Calculated properties

Crystal	Case	Theory	Remark	Result
splitting of surface-bound HF into adsorbed fluorine and hydrogen atoms on Ru(0001)	-	harmonic transition-state theory on optB88-vdW//rev-vdW-DF2	the same calculation in rev-vdW-DF2 missed its lab check on barriers	lg(k_fwd/s⁻¹) at 200 °C 9.4; lg(k_fwd/s⁻¹) at 300 °C 9.8; lg(k_fwd/s⁻¹) at 400 °C 10.1; 300 °C reverse rate constant per site at unit coverages, log10(k/s⁻¹) 3.7; log10 of the reactive sticking probability at 300 °C -2.2
the reaction Rh(C2H4)2(acac)(g) + 19/2 O3(g) → Rh(s) + 2 C2H4(g) + 3 CO2(g) + 2 CO(g) + 19/2 O2(g) + 7/2 H2O(g)	acac: acetylacetonate	r²SCAN+rVV10//rev-vdW-DF2	this method missed its lab check, putting depositions too far uphill	ΔEel for the reaction -33.54 eV; Gibbs free energy of reaction at 200 °C and 1 bar partial pressure of each gas -40.43 eV; Gibbs free energy of reaction at 300 °C and 1 bar partial pressure of each gas -41.84 eV; Gibbs free energy of reaction at 400 °C and 1 bar partial pressure of each gas -43.21 eV
native copper oxide modeled as Cu2O(100) with 5.6 bridging OH nm⁻²	H2O adsorbed on a full inhibitor layer of (dimethylamino)trimethylsilane (bound by SiMe3(NMe2) + H* → SiC3H9* + C2H7N; 2.8 per nm²), 1.43 nm² cell	optB88-vdW//r²SCAN+rVV10	r2SCAN+rVV10 missed its lab check on layers' densities and losses	energy change on adsorption of the intact molecule (negative if bound) -0.16 eV
adsorbate-free Ir (111) facet	Ga atom (in Cl2Ga; bonded to 2 Cl, and to 2 Ir of the surface) of reacted GaCl3 (split into Cl2Ga (on Ir) and Cl (on Ir)), coverage 0.98 per nm²	RPBE ΔSCF on r²SCAN+rVV10 geometries	its lab check passed, but had no case like this; its calibration, in a metal, may not carry over; other products may be lower	Ga 2p3/2 XPS peak position on a Fermi-referenced binding-energy scale calibrated with one measured line 1116.48 eV
isolated system of one neutral sulfur atom and one neutral platinum atom	lowest electronic state found, relative to the separate atoms	scalar-relativistic ωB97M-V	not checked against measurements	pair interaction energy at an interatomic distance of 0.3 Å 7316.3 eV; pair interaction energy at an interatomic distance of 0.35 Å 4910.4 eV; pair interaction energy at an interatomic distance of 0.4 Å 3405.4 eV; pair interaction energy at an interatomic distance of 0.45 Å 2407.7 eV; pair interaction energy at an interatomic distance of 0.5 Å 1736.5 eV; pair interaction energy at an interatomic distance of 0.6 Å 962.8 eV
gas-phase electron-impact dissociative ionization SiClBr2I + e⁻ → Br⁺ + SiClBrI + 2e⁻	-	CCSD(T)//ωB97X-D3(BJ)	not checked against measurements	thermodynamic threshold (T = 0 K) 15.40 eV
amorphous indium gallium zinc oxide (In:Ga:Zn = 1:3:6 in atomic ratio) with interstitial hydrogen	mean over samples	HSE06 + transition-state theory with r²SCAN prefactors	a learned potential made the glass; the activation energy is too high, to judge by measurements	base-10 logarithm of the defect diffusivity in cm²/s at 100 °C, Fermi energy at the conduction band edge, with trapping at charge -1 -17.1; base-10 logarithm of the defect diffusivity in cm²/s at 200 °C, Fermi energy at the conduction band edge, with trapping at charge -1 -13.8; base-10 logarithm of the defect diffusivity in cm²/s at 300 °C, Fermi energy at the conduction band edge, with trapping at charge -1 -11.6; base-10 logarithm of the defect diffusivity in cm²/s at 400 °C, Fermi energy at the conduction band edge, with trapping at charge -1 -10.1
fluorinated α-Al2O3(1-102), with 8.2 terminal F and 8.2 bridging F per nm²	etch step *AlF3 + HF(g) → *AlF3-F + H (on 1 O) (HF splitting its H-F bond), 1.22 nm² cell	r²SCAN+rVV10	not checked against measurements; a higher saddle may lie on the way; a lower path may exist; a surface atom is also pulled from its site; the saddle covers only a later part of the step; the surface is metastable, as it has a lower form	activation energy from the adsorbed state 2.66 eV; saddle-point energy relative to the separated-reactant asymptote 1.11 eV
asymmetric 38.8° grain boundary (-8 -11 10)/(16 -5 -2) (Σ95) in L12 Al3Sc	-	RPBE	not checked against measurements	interfacial energy of the grain boundary 0.98 J m⁻²
formation of a rearranged RhI2⁺ ion via e⁻ + RhI3 → RhI2⁺ + I + 2e⁻ in the gas phase	-	B2GP-PLYP-D3(BJ)//ωB97X-D3(BJ)	not checked against measurements; includes a large, rough spin-orbit shift; a ground state's spin is unsure	thermodynamic threshold (T = 0 K) 10.87 eV
an interstitial N2 molecule in amorphous InGaZnO4	at a site beside a void where it rests at charge 0 as an N2 molecule, with N bonded to no metal, and N bonded to no metal, Fermi level at the conduction band minimum, against N2 gas	DD-PBE0	a learned potential made the glass; not checked against measurements; without dispersion; one site in one model	formation energy in charge state 0 0.89 eV
reaction dmap* → CH3N(CH2)CH2CH(CH3)O* + H* on Ni(111)	dmap: 1-dimethylamino-2-propoxide	rev-vdW-DF2	this method missed its lab check	energy barrier for the surface reaction from the adsorbed initial state 0.88 eV
free-standing rs-MgO(210) (bulk space group Fm-3m, thickness of 19 cation layers)	bare	r²SCAN+rVV10	not checked against measurements	average nearest-neighbour bond length in cation plane 1 counted inwards from the surface (mean of upper and lower faces) 2.033 Å; average nearest-neighbour bond length in cation plane 2 counted inwards from the surface (mean of upper and lower faces) 2.044 Å; average nearest-neighbour bond length in cation plane 3 counted inwards from the surface (mean of upper and lower faces) 2.093 Å; average nearest-neighbour bond length in cation plane 4 counted inwards from the surface (mean of upper and lower faces) 2.089 Å; average nearest-neighbour bond length in cation plane 5 counted inwards from the surface (mean of upper and lower faces) 2.102 Å; average nearest-neighbour bond length in cation plane 6 counted inwards from the surface (mean of upper and lower faces) 2.087 Å
gas-phase reaction PtF3 → PtF2 + F	-	r²SCAN+rVV10//PBE0-D3(BJ)	not checked against measurements; spin-orbit coupling is treated only roughly	molar enthalpy of reaction at 298 K 237.6 kJ/mol
product complex of the gas-phase protolysis Al(CH3CH(CH3)O)(CH3)2 + HCl → Al(CH3)2Cl + CH3CH(CH3)OH	singlet	PBE0-D3(BJ)//ωB97X-D3(BJ)	not checked against measurements	H_rel (298 K, separated reactants as zero) -133.7 kJ/mol
O DB (two Hf backbonds) + H near the a-HfO2/ML-WSe2 interface	1.6 Å into the amorphous HfO2 from interface 1	r²SCAN+rVV10	one site in one model; a lower structure may be missing; not checked against measurements	binding energy (positive if bound) relative to interstitial H 5.3 Å into the amorphous HfO2 (Fermi level at the VBM of monolayer WSe2) 1.25 eV; binding energy (positive if bound) relative to interstitial H 5.3 Å into the amorphous HfO2 (Fermi level at mid-gap of monolayer WSe2) 1.25 eV; binding energy (positive if bound) relative to interstitial H 5.3 Å into the amorphous HfO2 (Fermi level at the CBM of monolayer WSe2) 0.97 eV